Formula & Symmetry & Method & Remark & Result \\
\hline
monoclinic yttrium tin selenide (Y$_{2}$SnSe$_{4}$) & C2/m, monoclinic & r²SCAN+rVV10 & - & mean Bader basin volume V$_{Bader}$ of Y 15.4 Å^3; mean Bader basin volume V$_{Bader}$ of Sn 24.1 Å^3; mean Bader basin volume V$_{Bader}$ of Se 37.2 Å^3 \\
Y3Co8Ni & R-3m & r²SCAN with spin–orbit coupling & - & anisotropy constant K 0.62 MJ/m³; MCA energy 0.085 meV per magnetic atom; anisotropy field 2.1 T; magnetic hardness parameter κ 1.19; theoretical maximum energy product 109 kJ/m³; spin-only magnetisation 0.74 T \\
monoclinic Co-Ni-Cu compound CoNi$_{8}$Cu$_{2}$ & C2/m, monoclinic & DFT (r2SCAN) & - & plasma frequency 5.61 eV; rms electron group velocity at E$_{F}$ 3.83 ×10⁵ m/s; λ × ρ$_{0}$ 9.23 ×10⁻¹⁶ Ω m²; min. plasma freq. 5.53 eV; ω$_{p}$,max 5.77 eV; figure of merit ρλ along the optimal transport axis 8.85 ×10⁻¹⁶ Ω m² \\
tetragonal Sc-Nb-Rh compound Sc$_{4}$NbRh$_{5}$ & P4/mmm, tetragonal & DFT (r2SCAN) & - & G-modulus 48.0 GPa; E-modulus 131 GPa; Poisson's ratio σ 0.36; theoretical density 7.98 g cm⁻³; modulus of hydrostatic compression 155 GPa; universal anisotropy index (5G_V/G$_{R}$ + K$_{V}$/K$_{R}$ − 6) 0.75 \\
cubic Nb-Fe-In compound NbFe$_{4}$In & F$\bar{4}$3m, cubic & hybrid DFT (HSE06) & - & computed E$_{g}$ 0.0 eV \\
hexagonal Zr$_{4}$AuC$_{2}$As & P$\bar{6}$m2, hexagonal & DFT (r2SCAN) & - & computed E$_{g}$ 0.0 eV \\
orthorhombic InBO$_{3}$ & Pnma, orthorhombic & r²SCAN shifted to the HSE06 gap & - & lowest photon energy with direct absorption coefficient α$_{dir}$ ≥ 1 μm⁻¹ 5.27 eV; computed absorption onset energy minus bandgap 0.72 eV; lowest photon energy with direct absorption coefficient α$_{dir}$ ≥ 10 μm⁻¹ 6.42 eV; optical absorption coefficient for vertical transitions at a wavelength of 589 nm 0.00 per μm; ideal PCE at 0.5 μm absorber thickness (direct transitions only) 0.0 % \\
orthorhombic Ba-Ga-Al compound Ba$_{2}$Ga$_{3}$Al & Fmmm, orthorhombic & DFT (r2SCAN) & metallic, and in good metals electrons carry most of the heat & ratio of bulk to shear moduli (K/G) 1.44; longitudinal speed of sound 4.03 km s⁻¹; shear sound velocity 2.42 km s⁻¹; mean sound velocity v$_{m}$ 2.68 km s⁻¹; Debye temperature (Θ$_{D}$) 258 K; κ$_{min}$ 0.52 W/m·K \\
trigonal potassium strontium neptunium bromide (KSrNpBr$_{6}$) & P$\bar{3}$1c, trigonal & r²SCAN+U & - & μ_0M_s 0.13 T \\
orthorhombic strontium rhodium oxide (Sr$_{2}$RhO$_{3}$) & Immm, orthorhombic & hybrid DFT (HSE06) & - & computed direct gap E$_{g}$^dir 1.41 eV \\
cubic radium chloride (RaCl$_{2}$) & Fm$\bar{3}$m, cubic & r²SCAN+rVV10 & - & ratio of bulk to shear moduli (K/G) 2.67; longitudinal speed of sound 3.19 km s⁻¹; shear sound velocity 1.59 km s⁻¹; mean sound velocity v$_{m}$ 1.79 km s⁻¹; Debye temperature (Θ$_{D}$) 163 K; κ$_{min}$ 0.33 W/m·K \\
Sr2Ir2Si & C2/c & DFT (r2SCAN) & - & volume-normalized absorption cross section of a small nanosphere in water (400–700 nm) 14 μm²/μm³; volume-normalized absorption cross section of a small nanosphere in water (700–1350 nm) 5.7 μm²/μm³ \\
CeRuIn5 & P4/mmm & DFT (r2SCAN) & - & per-atom electron population of the occupied In(5s) states 1.1; In 5s-band center vs. E$_{F}$ (occupied states) -5.51 eV; per-atom electron population of the occupied In(5p) states 1.8; In 5p-band center vs. E$_{F}$ (occupied states) -2.87 eV \\
Mn2BrCl5 & Amm2 & r²SCAN+U+rVV10 & - & magnetization M 1.0 μB/atom \\
tetragonal Y-Ir-Pd-Ga compound Y$_{2}$IrPd$_{3}$Ga$_{4}$ & P$\bar{4}$m2, tetragonal & DFT (r2SCAN) & - & per-atom electron population of the occupied Ga(4s) states 1.1; Ga 4s-band center vs. E$_{F}$ (occupied states) -6.96 eV; per-atom electron population of the occupied Ga(4p) states 2.2; Ga 4p-band center vs. E$_{F}$ (occupied states) -3.16 eV \\
BaMgSnTe3 & P21/m & r²SCAN+rVV10 & - & VB1–VB2 splitting 0.22 eV \\